| Formula | Symmetry | System | expt. | Method | Remark | Result |
|---|---|---|---|---|---|---|
| monoclinic Rb2SnTe4 (rubidium tin telluride) | P21/m | - | - | r2SCAN+rVV10 | - | bulk modulus 13 GPa |
| trigonal Lu3SiSe2 | P-3m1 | - | - | DFT-r2SCAN | - | density 8.56 g/cm³; energy above competing phases 31 meV/atom; cohesive energy 5.31 eV/atom; states at Fermi level 0.26 per eV per atom |
| cubic Os2ZrSn intermetallic | Fm-3m | - | - | DFT-r2SCAN | - | formation energy -0.3 eV per atom |
| rhombohedral HgTiO3 (mercury titanium oxide) | R-3 | (0001) surface | - | DFT-r2SCAN | - | ionization potential 6.2 eV |
| 4H-SiC | P63mc | (11-20) surface | SiC (phase not stated): ionisation energy 6.46 eV (p-type; sum of electron affinity and band gap) | DFT-r2SCAN | - | ionization potential 5.6 eV |
| Ba2Mg3CdAs4 | P-4m2 | carriers: both | - | DFT-HSE06 | - | least vertical distance from the holes' band to the next, near its edge, in HSE06 0.30 eV; contrast between the electrons' and the holes' directions in HSE06 73.0; mean mass of the heavier carrier in HSE06 0.60 mₑ |
| monoclinic BaSr3Sc2Ga2O10 | P21 | - | - | DFT-r2SCAN | - | formation energy -3.1 eV per atom |
| monoclinic TlWO4 (thallium tungsten oxide) | C2/c | temperature: 300 | - | Boltzmann equation in PET-MAD, on a structure that the potential relaxed and DFT didn't | - | share of the lattice thermal conductivity that is tunnelling between modes at 300 K by the Boltzmann equation in a learned potential 15.48 %; share of the heat-carrying phonons' scattering that is by four-phonon collisions at 300 K by the Boltzmann equation in a learned potential 7.2 %; free path beyond which half of the heat is carried at 300 K by the Boltzmann equation in a learned potential 8.5 nm; lattice thermal conductivity along a at 300 K by the Boltzmann equation in a learned potential 2.02 W/(m K); lattice thermal conductivity along b at 300 K by the Boltzmann equation in a learned potential 1.45 W/(m K); lattice thermal conductivity along c at 300 K by the Boltzmann equation in a learned potential 2.73 W/(m K) |
| monoclinic ordered GeSe0.5S0.5 | P21/m | start: HSE06 | - | G0W0 from HSE06 with spin-orbit coupling | - | margin of the class by G0W0 0.47 eV; inversion energy by G0W0 (negative if inverted) 0.47 eV |
| tetragonal WO3 | P4/ncc | - | - | r2SCAN+U | without LO-TO splitting | highest zone-center phonon frequency 1079 cm⁻¹ |
| trigonal KHf2Ni2BiSb2 | P3m1 | - | - | DFT-r2SCAN | - | bulk modulus 58 GPa |
| cubic HgCo2O4 (mercury cobalt oxide) | Fd-3m | temperature: 300 | - | Boltzmann equation in r2SCAN+U | - | mean lattice thermal conductivity in r2SCAN+U at 300 K 11.1 W/(m K); lattice thermal conductivity in its worst direction at 300 K by the Boltzmann equation in r2SCAN+U 11.13 W/(m K); ratio of the best direction's lattice thermal conductivity to the worst's at 300 K by the Boltzmann equation in r2SCAN+U 1.00; mean width of the phonons, as a share of their frequency, at 300 K by the Boltzmann equation in r2SCAN+U 1.27 %; share of the lattice thermal conductivity that is tunnelling between modes at 300 K by the Boltzmann equation in r2SCAN+U 5.19 % |